Within DD-PBE0 on HSE06 geometries, the yttrium-tantalum pair (Y_Zr–Ta_Hf) in ordered Hf0.5Zr0.5O2 (space group Pc, #7) (polar orthorhombic phase, Hf and Zr in alternate (001) planes, charge -1, spin 1/2, about C1 symmetry, nucleus: O with 1 Ta at 2.14 Å, 2 Zr at 2.14 to 2.28 Å and 1 Hf at 2.22 Å, 2.14 Å from the atom with the most spin) is found to have an isotropic ¹⁷O hyperfine constant A_iso of 1.29 MHz, a ¹⁷O anisotropic HFCC A_aniso (A∥ = A_iso + 2A_aniso) of -3.34 MHz, a ¹⁷O quadrupole coupling constant of 0.91 MHz and a N↑ − N↓ in the atom's Voronoi cell of 0.039 electrons.
Within r²SCAN on HSE06 geometries, the hydrogen-vacancy pair (H_i–V_Al) in theta-alumina (charge +1, spin 3/2, on the Al site with 4 O at a mean 1.77 Å, about Cs symmetry, nucleus: O with 3 Al at 1.75 to 1.85 Å, 2.65 Å from the atom with the most spin, mean of 2 alike) (remark: in a test radical the isotropic part was over 25% off the all-electron value) is found to have an isotropic ¹⁷O hyperfine constant A_iso of -3.25 MHz and a ¹⁷O anisotropic HFCC A_aniso (A∥ = A_iso + 2A_aniso) of -2.23 MHz.